Simulation summary

crystal & space group & system & method & remark & energy relative to the Pmm2 ordering [meV/atom] \\
\hline
CdHgSeTe & I$\bar{4}$m2, no. 119 & - & r2SCANh & doubtful: it includes the strain energy of another functional's geometry & -0.971 \\
Ga3AlP2As2 & I212121 & - & r2SCAN+D3(BJ) & doubtful: it includes the strain energy of another functional's geometry & 0.427 \\
W2S3Se & Pmn21 & - & PBE+D3(BJ) & - & -2.379 \\
GaInPSb & Pm, no. 6 & - & HSE06 & doubtful: it includes the strain energy of another functional's geometry & 9.366 \\
In$_{2}$PSb & P$\bar{4}$m2, no. 115 & 67% unlike-species pairs, P$\bar{4}$m2 ordering & PET-OMAD-S (machine-learned potential) & - & 2.639 \\
GaInAsSb & P222$_{1}$, no. 17 & - & PET-OMat-S (machine-learned potential) & - & -0.489 \\
BST50 (BaSrTi$_{2}$O$_{6}$) & Fm$\bar{3}$m, no. 225 & - & HSE06 & doubtful: it includes the strain energy of another functional's geometry & 12.81 \\
Ga3AlAsP2Sb & Aem2 & - & GFN1-xTB (tight binding) & - & -0.738 \\